| Crystal | Space group | Method | Remark | Formation energy per atom [eV per atom] | expt. |
|---|---|---|---|---|---|
| TaNb2Mo2Rh intermetallic | I4mm | BEEF-vdW | - | -0.24 | - |
| Nb2CuAl intermetallic | I4/mmm | PET-OMAD-S (machine-learned potential) | doubtful: it relaxed to a cell whose proportions differ from the given one's by over 8% | -0.12 | - |
| BiSrBaAsO6 | R3 | WC | doubtful: it includes the strain energy of another functional's geometry | -1.98 | - |
| Al2Cu2SeS3 | Pm | r2SCAN | - | -0.78 | - |
| Pd2NiSn intermetallic | Fm-3m | PBEsol | - | -0.35 | - |
| strontium iridium germanide SrIrGe2 | R-3m | r2SCAN+rVV10 | doubtful: it includes the strain energy of another functional's geometry | -0.60 | - |
| titanium(II) telluride (TiTe) | P-6m2 | PBEsol | - | -0.72 | - |
| Sn3S4Se2 | C2/m | r2SCAN+D3(BJ) | - | -0.54 | - |
| Ta2MnVPt4 intermetallic | Cmmm | PET-OMat-S (machine-learned potential) | - | -0.58 | - |
| barium magnesium hydride BaMg2H6 | P4/mmm | vdW-DF-C09 | - | -0.45 | - |
| indium gallium aluminum arsenide InGa2AlAs4 | P3m1 | PBEsol+SOC | doubtful: it includes the strain energy of another functional's geometry | -0.29 | - |
| MoSi3C4 | Cm | HSE06 | - | 0.15 | - |
| strontium disulfide (SrS2) | I4/mcm | r2SCAN | - | -1.65 | - |
| Sr2NiAl intermetallic | R3m | HSE06 | - | -0.17 | - |
| LaHf2Zn3In6 intermetallic | C2/m | AM05 | doubtful: it includes the strain energy of another functional's geometry | -0.23 | - |
| BaLa2Ni intermetallic | R3m | MACE-MPA-0 (machine-learned potential) | - | -0.11 | - |
| Bi2Te2Se | Immm | MACE-MPA-0 (machine-learned potential) | - | -0.25 | Bi2Te2Se (R-3m): formation enthalpy = -112 kJ/mol |
| ordered Cs1.5Rb0.5Te | P-4m2 | PBEsol+D3(BJ) | doubtful: it includes the strain energy of another functional's geometry | -1.00 | - |
| vanadium molybdenum niobium sulfide VMoNbS6 | Cm | r2SCAN+D3(BJ) | - | -1.14 | - |
| vanadium chromium oxide VCrO2 | R-3m | r2SCAN | not the ground state; doubtful: it relaxed to a cell whose proportions differ from the given one's by over 8% | -1.91 | - |
| ScB4N5 | I-4m2 | SG4 | - | -0.96 | - |
| AlScNAs | R3m | HSE06 | - | -0.86 | - |
| AgCu2AsS4 | Pmn21 | LDA | doubtful: it includes the strain energy of another functional's geometry | -0.26 | - |
| CaSr3N2Br2 | R-3m | PBEsol | - | -1.37 | - |